When the gas-phase ion-pair formation e⁻ + InMe3(OH2) → InMe2(OH2)⁺ + CH3⁻ + e⁻ is calculated with B2GP-PLYP-D3(BJ)//ωB97X-D3(BJ) (remark: not checked against measurements), the thermochemical threshold energy at 0 K is 7.88 eV. When bis(cyclopentadienyl)dihydridomolybdenum adsorbed on a full inhibitor layer of aniline (bound by aniline → C6H6N* + ½ H2; 4.5 per nm²), less one molecule per cell, on clean (100)-oriented TiN surface (1.78 nm² cell) is calculated with rev-vdW-DF2//r2SCAN+rVV10 (remark: not checked against measurements), the molecular adsorption energy (negative if bound) is -0.39 eV. When Lu4Ni13C4 (Cmmm) (r2SCAN structure, axes c < a < b) is calculated with PBEsol + Boltzmann transport with a constant mean free path (remark: the same calculation in r2SCAN missed its lab check), the apparent carrier density from the size of the mean Hall coefficient at 295 K is 7.12 ×10²² cm⁻³ and the Hall mobility at 295 K per nm of mean free path is 0.357 cm²/(V s). We ran LAK on r2SCAN geometries on C2/m β-Ga2O3 with 2.5% Sn substitution on the Ga sublattice (9.5×10²⁰ dopants/cm³) (periodic array of neutral dopants, site beside 6 O, at the undoped r2SCAN lattice, no spin-orbit coupling) (remark: the same calculation in HSE06 missed its lab check) and found that its calculated change in the band gap on doping (between the host-like band edges) is -0.049 eV. We ran B2GP-PLYP-D3(BJ)//ωB97X-D3(BJ) on the gas-phase ion-pair dissociation e⁻ + LuOF → LuF⁺ + O⁻ + e⁻ (remark: not checked against measurements) and found that its thermochemical threshold energy at 0 K is 10.77 eV. We ran ωB97M-V/SMD//B3LYP-D4 on the aqueous cleavage of the Si-C bond of Si(OSiH3)3-CH3 (a cluster model of a low-k organosilicate) by F⁻ (3 further explicit waters, etchant at 1 mol/L, associative path) (remark: this method missed its lab check; B3LYP-D4 and ωB97M-V disagree, so the saddle may be misplaced) and found that its gas-phase electronic part of the Gibbs energy barrier at 25 °C is 40.9 kJ/mol, its continuum solvation part of the Gibbs energy barrier at 25 °C is 66.5 kJ/mol, its zero-point part of the Gibbs energy barrier at 25 °C is 7.9 kJ/mol, its thermal enthalpy part of the Gibbs energy barrier at 25 °C is -9.5 kJ/mol and its entropic (-TΔS) part of the Gibbs energy barrier at 25 °C is 82.4 kJ/mol. When a surface Ti atom (bonded to 8 Si, and to N of the adsorbate; 0.1 Å above the adsorbate-free surface's top heavy atom) beside intact adsorbed NMe3 on bare, unpassivated (001) surface of the C54 polymorph of TiSi2 (coverage 0.64 per nm²) is calculated with PBEsol ΔSCF on r2SCAN+rVV10 geometries (remark: its lab check passed, but had no case like this; the thin slab distorts; the surface is metastable, as it has a lower form; its calibration, in a metal, may not carry over), the core-level Ti 2p3/2 binding energy (from the Fermi level, calibrated to one measured line) is 454.05 eV. When a freestanding (001)-oriented Hf0.5Zr0.5O2 thin film 8 cation layers thick, cut from the ferroelectric orthorhombic Pca2_1 phase (polar axis c, Hf and Zr in alternate planes, bare, faces named by its polarization as cut) is calculated with r2SCAN+rVV10 (remark: not checked against measurements; the film left that phase as it relaxed, and what it became depends on the search; the k-mesh can miss a band edge), the ionisation energy (polarization's positive face) is 7.34 eV, the ionisation energy (polarization's negative face) is 7.50 eV, the electron affinity (polarization's positive face) is 3.13 eV, the electron affinity (polarization's negative face) is 3.29 eV and the calculated band gap (counting any surface states) is 4.2 eV. We ran RPBE ΔSCF on r2SCAN+rVV10 geometries on an O atom (in C4O4W; bonded to C; one of 4 alike) of the adsorbed product of the step W(CO)5* → W(CO)4* + CO* (earlier: W(CO)6 dissociates at its bond to CO) on adsorbate-free Ir (111) facet (coverage 0.98 per nm²) (remark: its lab check passed, but had no case like this; the product may have lower forms) and found that its core-level O 1s binding energy (from the Fermi level, calibrated to one measured line) is 531.71 eV. We ran r2SCAN + a Boltzmann size-effect model on WRh3 (P6_3/mmc) ((10-11) top surface, current in that plane and perpendicular to [-12-10], single crystal with fully diffuse surfaces) (remark: not checked against measurements; its bulk resistivity comes from a calculation that missed its lab check) and found that its thin-film resistivity at 295 K (5 nm thick) is 36.5 μΩ cm, its thin-film resistivity at 295 K (10 nm thick) is 28.6 μΩ cm and its thin-film resistivity at 295 K (20 nm thick) is 24.6 μΩ cm. When Co/Si-terminated CoSi2(110) with an adlayer of P atoms (1.21 nm² cell) is calculated with RPBE//rev-vdW-DF2 (remark: not checked against measurements; at best metastable in rev-vdW-DF2; lies above a mixture of thinner and denser layers in rev-vdW-DF2), the mean formation energy per adsorbate (15.7 per nm², against PH3(g) and H2(g)) is -0.07 eV. When defect complex of Mg_In and H near the interface of amorphous HfO2 on amorphous In3GaZn2O8 (3.2 Å into the amorphous In3GaZn2O8 from interface 1) is calculated with DFT (r2SCAN) (remark: one site in one model; not checked against measurements), the binding energy (positive if bound) relative to a free H atom (charge 0 before and after) is 4.50 eV, the binding energy (positive if bound) relative to a free H atom (Fermi level at the VBM of amorphous In3GaZn2O8) is 4.15 eV, the binding energy (positive if bound) relative to a free H atom (Fermi level at mid-gap of amorphous In3GaZn2O8) is 3.84 eV and the binding energy (positive if bound) relative to a free H atom (Fermi level at the CBM of amorphous In3GaZn2O8) is 3.25 eV. When the reaction O-H* + AlMe2(OiPr) → O-AlMe(OiPr)* + CH4 (AlMe2(OiPr) = isopropoxodimethylaluminium) at a full inhibitor layer of acetic acid (bound by AcOH + OH* → C2H3O2* + H2O; 3.4 per nm²) on a-SiO2 with an OH site density of 4.1 sites/nm² (1.45 nm² cell, gas at 10 Pa) is calculated with transition-state theory on ωB97M-V//r2SCAN+rVV10 (remark: not checked against measurements; an unconfirmed saddle; one patch of a glass that a learned potential made; the separated products may be too high; the slab has a lower form; with estimated vibrations), the log10 of the net rate per site in s⁻¹, ignoring competing reactions (150 °C) is -1.5, the log10 of the net rate per site in s⁻¹, ignoring competing reactions (250 °C) is -1.4 and the log10 of the net rate per site in s⁻¹, ignoring competing reactions (350 °C) is -1.6. When the reaction O-H* + HfCl4 → O-HfCl3* + HCl (first ligand exchange) on Si0.5Ge0.5(100), with OH on each dimer's Si and H on its Ge, on alternate sides of the row (1.22 nm² cell) is calculated with transition-state theory on HSE06-D3(BJ)//r2SCAN+rVV10 (remark: r2SCAN+rVV10 missed its lab check on barriers; one random arrangement of the alloy), the log10 of the rate constant of crossing the barrier in s⁻¹ (from the adsorbed state, 100 °C) is 4.2, the log10 of the rate constant of crossing the barrier in s⁻¹ (from the adsorbed state, 200 °C) is 6.0, the log10 of the rate constant of crossing the barrier in s⁻¹ (from the adsorbed state, 300 °C) is 7.2 and the log10 of the rate constant of crossing the barrier in s⁻¹ (from the adsorbed state, 400 °C) is 8.0. We ran CCSD(T)//ωB97X-D3(BJ) on the gas-phase dissociative electron attachment e⁻ + GaH2(NEtMe) → GaH(NEtMe) + H⁻ (remark: not checked against measurements) and found that its thermochemical threshold energy at 0 K is 2.79 eV. When an O atom (bonded to 2 In and 1 Ga at 1.88 to 2.13 Å) in amorphous indium gallium zinc oxide with an atomic ratio of In:Ga:Zn = 2:1:3 (defect-free, quenched sample 2) is calculated with r2SCAN with semicore states (remark: such values missed their lab check; a learned potential made the glass), the quadrupole coupling C_Q of ¹⁷O is 3.71 MHz. We ran r2SCAN+rVV10 on adsorbed In cluster of size n = 3 on W(110) (lowest heaped or upright form) and found that its shortest In-In distance within the cluster is 2.87 Å, its shortest distance to a surface W atom is 2.73 Å, its net Bader charge on the cluster is 0.21 e, its net Hirshfeld spin moment on the cluster is 0.0 μB and its adhesion energy against the free cluster frozen in this shape (positive if bound) is 6.02 eV. When an ordered monolayer of the silanetriol C11H26O4Si (O-H* + R-Si(OH)3 → O-Si(OH)2R* + H2O, R = 11-hydroxyundecyl) on hydroxyl-terminated α-Al2O3(0001) (bridging OH, 15.3 nm⁻²) is calculated with rev-vdW-DF2 (remark: this kind of calculation missed its lab check; the silanes aren't cross-linked), the packing density with the lowest energy per molecule (out of 3.41 and 5.11) is 3.41 molecules/nm². When CH3C(CH2)NC(CH3)NC(CH3)CH3* ⟶ CH3C(CH2)NC(CH3)NC(CH2)CH3* + H* at the Ni-terminated (100) facet of δ-phase Ni2Si (lattice constants b < a < c) is calculated with RPBE//rev-vdW-DF2, the activation barrier from the adsorbed reactant is 0.51 eV and the energy of the transition state relative to the gas-phase reactant is -0.22 eV. We ran ωB97X-D3(BJ) on gaseous FeF3⁻ (quintet, anion of: iron trifluoride) and found that its Hirshfeld charge on the Fe atom is 0.28 e, its Hirshfeld charge on each F atom is -0.43 e, its Hirshfeld spin population on the Fe atom is 3.65 and its Hirshfeld spin population on each F atom is 0.12. When hexagonal Laves phase YOs2 (r2SCAN structure) is calculated with r2SCAN + SOC + Boltzmann transport with a constant mean free path (remark: the same calculation in r2SCAN missed its lab check), the apparent carrier density from the size of the mean Hall coefficient at 295 K is 6.67 ×10²² cm⁻³ and the Hall mobility at 295 K per nm of mean free path is 0.721 cm²/(V s). We ran a collision-limit estimate on r2SCAN-D4//PBE0-D3(BJ) on the gas-phase reaction Mg(acac)2(OH2) → Mg(acac)2 + H2O (acac: acetylacetonato) (remark: not checked against measurements) and found that its log10 of an upper bound on the high-pressure rate constant in s⁻¹ (200 °C) is 11.3, its log10 of an upper bound on the high-pressure rate constant in s⁻¹ (300 °C) is 12.2 and its log10 of an upper bound on the high-pressure rate constant in s⁻¹ (400 °C) is 12.7. We ran r2SCAN+rVV10 on adsorbed Sb cluster of size n = 4 on Ta(110) (unreacted with the surface) (remark: this method missed its lab check; a much lower form may have been missed) and found that its energy of the heaped or upright form less the flat-lying form is 4.87 eV. When the reaction [C5H6O2]H* + TiCl4 → [C5H6O2]TiCl3* + HCl at a full inhibitor layer of acetylacetone (enol) (bound by Hacac → C5H7O2* + ½ H2; 2.5 per nm²) on bare Ru(0001) (1.57 nm² cell, gas at 10 Pa) is calculated with transition-state theory on rev-vdW-DF2//r2SCAN+rVV10 (remark: not checked against measurements; from a constrained structure, not a true saddle; the top may be a constrained point on the way into the layer; with estimated vibrations), the log10 of the net rate per site in s⁻¹, ignoring competing reactions (150 °C) is 1.5, the log10 of the net rate per site in s⁻¹, ignoring competing reactions (250 °C) is 1.6 and the log10 of the net rate per site in s⁻¹, ignoring competing reactions (350 °C) is 1.7. We ran LAK on r2SCAN geometries on a Zn atom (bonded to 4 O at 1.86 to 2.07 Å) in amorphous In-Ga-Zn oxide (In:Ga:Zn = 5:1:3) (defect-free, quenched sample 3) (remark: such values missed their lab check; a learned potential made the glass) and found that its quadrupole coupling C_Q of ⁶⁷Zn is -25.8 MHz. When the etch step (*Si)2(*SiH)SiH + HF(g) + H2O(g) → (*Si)2(*SiH)SiF + H2(g) + H2O(g) (HF replacing H, with H2O as the proton's relay) on silicon (100)-(2×1) with a single hydrogen on each dimer atom (1.18 nm² cell) is calculated with RPBE//r2SCAN+rVV10 (remark: not checked against measurements), the co-adsorption energy of both molecules before reaction (negative if bound) is 0.06 eV, the reaction energy (from the separated reactants to the separated products) is -0.85 eV, the reaction energy (from the separated reactants to the adsorbed products, before desorption) is -0.78 eV and the desorption energy of both gaseous products is -0.08 eV. We ran DFT (r2SCAN) on an O atom (bonded to 1 In, 1 Ga and 1 Zn; 2.65 Å from the defect) at an O vacancy holding two H (charge +2; as one H on metal and a hydroxyl; the missing O was bonded to 1 In, 1 Ga and 2 Zn; nearest metals Ga at 1.9 Å, Zn at 2.1 Å, Zn at 2.5 Å, In at 2.6 Å and Ga at 3.5 Å) in amorphous InGaZnO4 (cooled at 3 K/ps) (remark: not checked against measurements; a learned potential made the glass; includes a lasting rearrangement of the glass; without the cell's charged background, about 0.2 eV higher per unit of positive charge; with the core hole its sign may differ) and found that its initial-state O 1s binding-energy shift (relative to its element's mean in the defect-free film) is 0.17 eV and its initial-state O 1s binding-energy shift (relative to the same atom without the defect) is 0.40 eV. We ran B2GP-PLYP-D3(BJ)//ωB97X-D3(BJ) on the neutral F-loss channel leading to rearranged CF3OCHF⁻ in gas-phase DEA to CF3OCHF2 (parent molecule: difluoromethyl trifluoromethyl ether) (remark: not checked against measurements) and found that its thermochemical threshold energy at 0 K is 1.88 eV. We ran DFT (r2SCAN) on an O vacancy holding two H in amorphous In-Ga-Zn oxide (In:Ga:Zn = 1:3:2) (remark: a learned potential made the glass; not checked against measurements; the RPA puts such levels lower in energy) and found that its standard deviation over sites of the transition level (+2/0) is 0.21 eV and its standard deviation over sites of the transition level (+2/0, after any downhill hop at each charge) is 0.31 eV. When an isolated neutral H–Y atom pair (lowest electronic state found) is calculated with scalar-relativistic r2SCAN, the highest occupied orbital energy (1.2 Å apart) is -3.80 eV, the highest occupied orbital energy (1.3 Å apart) is -3.78 eV, the highest occupied orbital energy (1.4 Å apart) is -3.78 eV and the highest occupied orbital energy (1.5 Å apart) is -3.80 eV. We ran hybrid DFT (HSE06) on H interstitial near the nitrided SiO2/4H-SiC interface on the polar faces (3.5 Å into the amorphous SiO2 from interface 1, the Si face, (0001), of 4H-SiC against nitrided SiO2, bonded to 1 C at charge +1, bonded to 1 Si at charge -1) (remark: one site in one model; one charge is only metastable; its depth differs with its charge; this method missed its lab check; includes rebonding) and found that its mass-weighted displacement ΔQ between the charge states (+1/0) is 4.9 amu^½ Å. When the reaction SiH4* → SiH3* + H* on Si-terminated tetragonal MoSi2(112) is calculated with optB88-vdW//rev-vdW-DF2 (remark: not checked against measurements), the reaction energy (each species adsorbed separately) is -1.06 eV.